Calculated properties

r2SCAN predicts that ScBi₃As₄O₁₆ (#3) has a Bi–neighbour distance averaged over the 8 closest atoms of 2.473 angstrom and a Sc–neighbour distance averaged over the 8 closest atoms of 2.309 angstrom.